LAK on r2SCAN geometries run on amorphous Ga-Zn oxide (Ga:Zn = 1:1), O atom (bonded to 2 Ga and 2 Zn at 1.86 to 2.28 Å), defect-free, quenched sample 5 (remark: such values missed their lab check; a learned potential made the glass; the sign means little, as η is near 1) finished: quadrupole coupling C_Q of ¹⁷O = 3.43 MHz
HSE06 on r2SCAN geometries run on amorphous In-Ga-Zn oxide (In:Ga:Zn = 3:2:1), O atom (bonded to 2 In and 1 Ga; 3.35 Å from the defect) at an O vacancy (charge +2; the missing O was bonded to 2 In and 1 Ga; nearest metals Ga at 2.1 Å, In at 2.4 Å, In at 2.4 Å, In at 3.5 Å and Ga at 3.7 Å) (remark: such values missed their lab check; a learned potential made the glass) finished: quadrupole coupling C_Q of ¹⁷O = 5.73 MHz
HSE06 on r2SCAN geometries run on amorphous Ga-Zn-O with Ga:Zn = 2:1, O atom (bonded to 1 Ga and 2 Zn; 3.84 Å from the defect) at interstitial H (charge +1; as a hydroxyl; nearest metals Zn at 2.4 Å, Ga at 2.4 Å, Ga at 2.5 Å, Zn at 2.6 Å and Ga at 2.7 Å) (remark: such values missed their lab check; a learned potential made the glass) finished: quadrupole coupling C_Q of ¹⁷O = 5.13 MHz
r2SCAN run on amorphous In-Zn oxide (In:Zn = 2:1), O atom (bonded to 4 Zn; 3.45 Å from the defect) at an O vacancy with one H 3.7 Å away (charge -1; as H on metal; the missing O was bonded to 1 In and 2 Zn; the metals nearest to the vacant site are Zn at 1.7 Å, In at 1.8 Å, Zn at 1.8 Å, Zn at 3.0 Å and In at 3.4 Å) (remark: such values missed their lab check; a learned potential made the glass; it may ionize in a larger cell; metals trap two of the electrons, and in HSE06 such forms are almost never as stable as charge +1) finished: quadrupole coupling C_Q of ¹⁷O = 3.13 MHz, field-gradient asymmetry η = 0.23
HSE06 on r2SCAN geometries run on amorphous oxide with a metal composition of In:Ga:Zn = 1:4:1, O atom (bonded to 3 In; 3.48 Å from the defect) at an O vacancy holding one H (charge +1; as H on metal; the missing O was bonded to 3 Ga; nearest metals Ga at 1.7 Å, Ga at 1.9 Å, Ga at 2.4 Å, Ga at 3.6 Å and Ga at 3.8 Å) (remark: such values missed their lab check; a learned potential made the glass) finished: quadrupole coupling C_Q of ¹⁷O = 5.20 MHz
HSE06 on r2SCAN geometries run on amorphous In-Ga-O with In:Ga = 1:5, O atom (bonded to 1 In and 2 Ga; 2.97 Å from the defect) at an O vacancy holding one H (charge -1; as H on metal; the missing O was bonded to 1 In and 2 Ga; nearest metals In at 1.9 Å, Ga at 2.0 Å, Ga at 2.8 Å, Ga at 3.5 Å and Ga at 3.6 Å) (remark: such values missed their lab check; a learned potential made the glass; it may ionize in a larger cell; metals trap two of the electrons, and in HSE06 such forms are almost never as stable as charge +1) finished: quadrupole coupling C_Q of ¹⁷O = 4.81 MHz
r2SCAN with semicore states run on amorphous In-Ga-O with In:Ga = 1:2, O atom (bonded to 1 In and 3 Ga at 1.86 to 2.32 Å), defect-free, quenched sample 6 (remark: such values missed their lab check; a learned potential made the glass) finished: quadrupole coupling C_Q of ¹⁷O = -4.46 MHz
LAK on r2SCAN geometries run on amorphous In-Zn-O with In:Zn = 1:2, O atom (bonded to 1 In and 3 Zn at 1.89 to 2.20 Å), defect-free, quenched sample 4 (remark: such values missed their lab check; a learned potential made the glass; the sign means little, as η is near 1) finished: quadrupole coupling C_Q of ¹⁷O = 1.20 MHz
r2SCAN run on amorphous In-Ga-O with In:Ga = 2:1, O atom (bonded to 3 In and 1 Ga; 3.53 Å from the defect) at an O vacancy holding two H (charge +2; as one H on metal and a hydroxyl; the missing O was bonded to 1 In and 2 Ga; nearest metals Ga at 1.8 Å, Ga at 2.0 Å, In at 2.6 Å, In at 3.3 Å and In at 3.3 Å) (remark: such values missed their lab check; a learned potential made the glass; includes a lasting rearrangement of the glass) finished: quadrupole coupling C_Q of ¹⁷O = -3.72 MHz, field-gradient asymmetry η = 0.40
LAK on r2SCAN geometries run on amorphous InGaZnO4 (cooled at 3 K/ps), O atom (bonded to 1 In, 1 Ga and 1 Zn; 3.00 Å from the defect) at an O vacancy with one H 3.4 Å away (charge -1; as H on metal; the missing O was bonded to 2 Ga and 2 Zn; the metals nearest to the vacant site are Zn at 1.3 Å, Zn at 1.6 Å, Ga at 2.3 Å, In at 2.8 Å and Ga at 3.2 Å) (remark: such values missed their lab check; a learned potential made the glass; it may ionize in a larger cell; metals trap two of the electrons, and in HSE06 such forms are almost never as stable as charge +1) finished: quadrupole coupling C_Q of ¹⁷O = 4.94 MHz